Simulation summary

hybrid DFT (HSE06) gives AuGaSe2 (P-4m2) a calculated Eg of 0.0 eV.

hybrid DFT (HSE06) gives strontia (P4_2/mnm) (on the lattice of BaO) a calculated Eg of 3.3 eV. Measurements on unstrained SrO (rock-salt, Fm-3m) find a band gap of 5.9 eV.

r2SCANh predicts that Mg4Te3O (P-43m) has a calculated Eg of 1.1 eV.

DFT (LDA) gives niobium(V) oxide (C2/m) a calculated Eg of 2.5 eV. As measured, Nb2O5 (amorphous) has a band gap of 3.4 eV.

HSEsol gives Ca2ScTaO6 (P4/mmm) a calculated Eg of 4.4 eV.

hybrid DFT (HSE06) predicts that KTlO2 (P6_3/mmc) has a calculated Eg of 2.1 eV.

TM gives PbGe (Pmma) (on the lattice of SnGe) a calculated Eg of 0.0 eV.

DFT (r2SCAN) gives Ni2Li (P-3m1) a calculated Eg of 0.0 eV.

mTASK gives KAgGeCl6 (F-43m) a calculated Eg of 3.5 eV.

r2SCAN+SOC gives La2Lu2PSbBi2 (P2/m) a calculated Eg of 0.0 eV.

AM05 predicts that Sr2Mg4Pt2SnPb (Amm2) has a calculated Eg of 0.0 eV.

HSE12 predicts that Lu2NSeF (C2/m) has a calculated Eg of 3.2 eV.